We ran r2SCAN+rVV10 on a surface Zr atom (bonded to 6 O, and to Cl of the adsorbate; 1.6 Å below the adsorbate-free surface's top heavy atom) beside reacted Cl2 (split into Cl (on Zr) and ClHO (with OH from the slab, on Zr)) on (-111)-oriented monoclinic ZrO2 after surface hydroxylation (4.5 × 10¹⁴ OH/cm² in bridging sites) (areal coverage of 0.75 per square nanometer) (remark: other products may be lower) and found that its length of the shortest zirconium–oxygen bond is 2.01 Å, its d_max(Zr–O) is 2.30 Å and its Zr–Cl bond length to the adsorbate is 2.86 Å.